Compound	Space group	System	Theory	Remark	Result	observed
Al2Ru3TaTi4	P4mm	(110)-oriented surface, 4.3 Å film	BEEF-vdW	doubtful: it includes the strain energy of another functional's geometry	surface energy σ 2.03 J/m²	-
SrPt2In2	P21/m	-	DFT-LDA	doubtful: it includes the strain energy of another functional's geometry	formation energy -0.69 eV/atom	-
Ag4Cu	C2/m	-	HSE06 hybrid DFT	-	calculated band gap 0.00 eV	-
Pd8GaGe2	Immm	(001) surface, 17.4 Å film	MS1	-	E_vac − EF 4.82 eV	-
IrBiSe	P21/c	-	BEEF-vdW	doubtful: it includes the strain energy of another functional's geometry	formation energy -0.16 eV/atom	-
IrB3	P6_3/mmc	(11-20)-oriented surface, 7.3 Å film	r2SCAN meta-GGA	-	mean NN distance 1.803 angstrom; distance between the top and bottom atomic planes of the slab 5.872 angstrom; shortest interatomic distance 1.602 angstrom	-
HfGe2SiO8	C2/m	Vac_{Ge} (q = 0), 24-atom cell	DFT (PBEsol)	-	M_tot per cell 4 μB; maximum site-projected spin moment 0.605 μB	-
Pd2SbTe3	P-3	Nb substituting for Sb, 1 in 6	DFT (PBEsol)	-	mean density of states in a window of roughly ±0.4 eV centred on EF 0.527 states/eV per atom	-
Pb2AuAgNa2Se4	P-1	-	SevenNet-l3i5 (machine-learned potential)	-	polycrystalline transverse sound velocity 1.100 km/s; θD^el 119.7 K	-
Zn2ZrMg	P4/mmm	-	DFT (PBEsol)	-	atomic volume 17.3 Å^3/atom	-
TiLaGe3	P6_3/mmc	Y_{La}, 1 in 6	r2SCAN meta-GGA	-	mean density of states in a window of roughly ±0.4 eV centred on EF 0.284 states/eV per atom	-
niobium monoxide (NbO)	Pm-3m	-	HSE06 hybrid DFT	-	mean density of states in a window of roughly ±0.4 eV centred on EF 0.258 states/eV per atom	-
AgAl3As2Te2	P-4m2	I substituting for Te, 1 in 8	DFT (PBEsol)	-	calculated largest eigenvalue gap in the neighborhood of the Fermi level 0.672 eV; calculated occupied-unoccupied gap 0.000 eV	-
Ni3Pt4Mo	C2/m	Vac_{Ni} (q = 0) (next to 4 Mo and 8 Pt), 32-atom cell	r2SCAN meta-GGA	-	mean density of states in a window of roughly ±0.4 eV centred on EF 1.019 states/eV per atom; maximum site-projected spin moment 1.032 μB	-
RuNb5	P4/mmm	Vac_{Nb} (q = 0) (site 1 of 3), 24-atom cell	vdW-DF3-opt2	-	mean density of states in a window of roughly ±0.4 eV centred on EF 0.864 states/eV per atom	-
PtRh2	I4/mmm	Pt_{Rh} (q = 0), 27-atom cell	DFT-LDA	-	mean density of states in a window of roughly ±0.4 eV centred on EF 1.554 states/eV per atom	-
Ti2Zr2C3	C2/m	(010)-oriented surface, 6.5 Å film	HSE06 hybrid DFT	-	calculated band gap 0.00 eV	-
BaSrGa2Al2	P4mm	Ge substituting for Ga (site 1 of 2), 1 in 8	r2SCAN+D3(BJ)	doubtful: it includes the strain energy of another functional's geometry	substitution energy E_sub -0.05 eV	-
NiPdCo6	P3m1	(11-20)-oriented surface, 5.0 Å film	HSE06 hybrid DFT	doubtful: it includes the strain energy of another functional's geometry	surface energy σ 1.49 J/m²	-
R-niobia	-	(010)-oriented surface, 9.6 Å film	HSE03	-	calculated band gap 3.42 eV	Nb2O5 (phase not stated): band gap 3.4 eV (n-type)
NiSiP2	P3m1	Ge substituting for Si, 1 in 9	r2SCAN meta-GGA	-	substitution energy E_sub 0.38 eV	-
Pt2NiCoZr4	Pm	-	DFT (PBEsol)	-	atomic volume 17.4 Å^3/atom	-
scandium aluminate perovskite	-	Mn_{Sc}, 1 in 8	DSH	doubtful	calculated largest eigenvalue gap in the neighborhood of the Fermi level 4.434 eV	-
Sc4NbCo5	P4/mmm	-	DFT (PBEsol)	-	compression modulus 132 GPa	-
Sn2RbCl5	Fmmm	Sb_{Sn}, 1 in 8	r2SCAN meta-GGA	doubtful: two programs disagree under PBEsol	M_tot per cell 1.001 μB; maximum site-projected spin moment 0.391 μB	-
CeCo4B4-type Rh4YB4	-	N_{B}, 1 in 16	HSE06 hybrid DFT	-	substitution energy E_sub 1.61 eV	-
SnPbSSe	Cm	(010)-oriented surface, 6.3 Å film	DFT (PBEsol)	-	surface energy σ 0.47 J/m²	-
CrZnLa2O6	R-3	(11-20)-oriented surface, 11.1 Å film	DFT (PBEsol)	-	E_vac − EF 4.66 eV	-
CuTi3	P4/mmm	-	SOGGA	doubtful: it includes the strain energy of another functional's geometry	formation energy -0.06 eV/atom	-
YScIr	Pnma	(001) surface, 12.8 Å film	r2SCAN+SOC	-	surface energy σ 1.21 J/m²	-
Pb3Zr5S	P6_3/mcm	Se_{S}, 1 in 4	BEEF-vdW	doubtful: it includes the strain energy of another functional's geometry	substitution energy E_sub 0.90 eV	-
Fe3Ti2Sc	P4/mmm	(101)-oriented surface, 11.2 Å film	r2SCAN meta-GGA	doubtful	E_vac − EF 3.73 eV	-